crystal	space group	system	theory	remark	result
Co9NbTa2	P-3m1	+2% biaxial strain in the (10-10) plane, other dimensions held	DFT (PBE)	doubtful	energy relative to the unstrained cell 16.10 meV/atom
Sn3SiGe2	Imm2	+1% biaxial strain in the (001) plane	GFN1-xTB (tight binding)	-	energy relative to the unstrained cell 1.366 meV/atom; mean in-plane stress, positive in tension 0.666 GPa
Au4Ru	R-3m	-0.75% biaxial strain in the (0001) plane	SevenNet-0 (machine-learned potential)	-	energy relative to the unstrained cell 1.438 meV/atom; mean in-plane stress, positive in tension -1.874 GPa
In4SbAs2P	P-42m	-3% biaxial strain in the (110) plane, other dimensions held	GFN1-xTB (tight binding)	-	energy relative to the unstrained cell -18.61 meV/atom; mean in-plane stress, positive in tension 1.904 GPa
ordered In0.5Al0.5Sb	I-42d	+2% biaxial strain in the (001) plane	PBE+D4	-	energy relative to the unstrained cell 5.223 meV/atom; mean in-plane stress, positive in tension 1.265 GPa
GaIn3N3As	P3m1	+1.5% shear strain between [0001] and [11-20]	DFT (PBEsol)	-	energy relative to the unstrained cell 0.179 meV/atom; shear stress 0.277 GPa
MgGeN2	R3m	-2% biaxial strain in the (0001) plane	LAK	-	energy relative to the unstrained cell 11.67 meV/atom; mean in-plane stress, positive in tension -7.817 GPa
PtRu3	Imm2	+1.5% biaxial strain in the (001) plane	PET-OMAD-S (machine-learned potential)	-	energy relative to the unstrained cell 11.21 meV/atom; mean in-plane stress, positive in tension 8.562 GPa
WTiO4	Cmmm	+2% biaxial strain in the (010) plane	PET-OMat-S (machine-learned potential)	doubtful: it relaxed to a cell whose proportions differ from the given one's by over 8%	energy relative to the unstrained cell 13.17 meV/atom; mean in-plane stress, positive in tension 8.756 GPa
ordered MoS1.5Te0.5	P3m1	+1.5% uniaxial strain along [0001]	PBE+D3(BJ)	-	energy relative to the unstrained cell 0.650 meV/atom; uniaxial stress, positive in tension 0.908 GPa
Co12TaTi3	R-3m	+2.4% biaxial strain in the (0001) plane, other dimensions held	MACE-MPA-0 (machine-learned potential)	-	energy relative to the unstrained cell 19.52 meV/atom; mean in-plane stress, positive in tension 10.44 GPa
Ba2AgSb	Fm-3m	+0.5% biaxial strain in the (110) plane	MACE-MPA-0 (machine-learned potential)	-	energy relative to the unstrained cell 0.295 meV/atom; mean in-plane stress, positive in tension 0.251 GPa